First-principles data

At the r²SCAN+SOC level, the (010) facet of ordered CuTe₀.₅Se₁.₅ (space group Cc, No. 9) (5.7 Å film) (remark: doubtful: it includes the strain energy of another functional's geometry) shows an E_surf of 0.19 J/m^2. At the HSE06 level, the (010) facet of Nb₅Te (space group Cmmm, No. 65) (13.7 Å film) (remark: doubtful: it includes the strain energy of another functional's geometry) shows an E_surf of 3.04 J/m^2. At the PET-OMat-S (machine-learned potential) level, the (112̄0) facet of Co₃NiAl₃ (space group R3m, No. 160) (6.6 Å film) shows an E_surf of 1.64 J/m^2. At the r²SCAN level, the (100) surface of HfGaAl (space group P4/nmm) (9.6 Å film) shows an E_surf of 1.78 J/m^2. At the BEEF-vdW level, the (001) facet of manganese diantimonide (MnSb₂) (space group Pa3̄, No. 205) (12.9 Å film) (remark: doubtful: it includes the strain energy of another functional's geometry) shows an E_surf of 0.52 J/m^2. At the PET-OMat-S (machine-learned potential) level, the (311) facet of MoCr (space group Fd3̄m, No. 227) (3.6 Å film) shows an E_surf of 2.92 J/m^2. According to HSE06, the (101̄0) facet of Ru₃PtGa₄ (space group R3̄m, No. 166) (6.1 Å film) (remark: doubtful: it includes the strain energy of another functional's geometry) has an E_surf of 2.29 J/m^2. At the MACE-MPA-0 (machine-learned potential) level, the (110) facet of La₂NiGa₆ (space group Fm3̄m, No. 225) (9.4 Å film) shows an E_surf of 0.93 J/m^2. At the HSE06 level, the (0001) facet of Cu₂Sn₃ (space group R3̄c, No. 167) (10.5 Å film) (remark: doubtful: it includes the strain energy of another functional's geometry) shows an E_surf of 0.76 J/m^2. According to r²SCAN, the (112̄0) facet of CuGePSe (space group R3m, No. 160) (13.4 Å film) has an E_surf of 0.57 J/m^2. At the r²SCAN level, the (101̄0) facet of Sc₂Co₃Si (space group P6₃/mmc, No. 194) (12.9 Å film) (remark: doubtful: it includes the strain energy of another functional's geometry) shows an E_surf of 2.25 J/m^2. At the r²SCAN+D3(BJ)-ATM+SOC level, the (110) facet of SrLa₂Ag (space group P4mm, No. 99) (10.6 Å film) shows an E_surf of 0.72 J/m^2. At the PBEsol level, the (110) facet of ordered CoGe₀.₂Si₀.₈ (space group P4/m, No. 83) (4.5 Å film) shows an E_surf of 2.31 J/m^2. According to r²SCAN+D3(BJ), the (100) facet of In₂AlAs₃ (space group C2, No. 5) (6.3 Å film) has an E_surf of 0.85 J/m^2. According to PBEsol, the (110) facet of Au₆Ag₂Ge (space group Cmmm, No. 65) (13.8 Å film) has an E_surf of 0.95 J/m^2. According to PET-OMat-S (machine-learned potential), the (110) surface of Ti4MnRh3 (space group P4/mmm) (8.4 Å film) has an E_surf of 2.00 J/m^2. According to EAM (force field), the (001) surface of WMo6 (space group I4/mmm) (11.0 Å film) has an E_surf of 2.48 J/m^2. According to vdW-DF2, the (101̄1) facet of dititanium nitride (Ti₂N) (space group P3̄1m, No. 162) (12.9 Å film) (remark: doubtful: it includes the strain energy of another functional's geometry) has an E_surf of 1.92 J/m^2. According to PBEsol, the (100) facet of Ca₄LaSe₅ (space group I4/mmm, No. 139) (8.3 Å film) has an E_surf of 0.88 J/m^2. At the LDA level, the (001) facet of NbIr₂ (space group I4₁/amd, No. 141) (6.0 Å film) (remark: doubtful: it includes the strain energy of another functional's geometry) shows an E_surf of 3.36 J/m^2. According to SevenNet-0 (machine-learned potential), the (001) surface of LiO2 (space group Pbca) (7.4 Å film) has an E_surf of 0.37 J/m^2. At the SG4 level, the (110) facet of TiIrCoAl (space group P4mm, No. 99) (6.4 Å film) (remark: doubtful: it includes the strain energy of another functional's geometry) shows an E_surf of 2.10 J/m^2. At the PET-MAD-S 1.6 (machine-learned potential) level, the (101̄0) facet of YAgAl (space group P6̄2m, No. 189) (18.6 Å film) shows an E_surf of 1.37 J/m^2. According to HSE06, the (010) facet of ordered Hf₀.₅Zr₁.₅N (space group Amm2, No. 38) (3.8 Å film) (remark: doubtful: it includes the strain energy of another functional's geometry) has an E_surf of 2.21 J/m^2.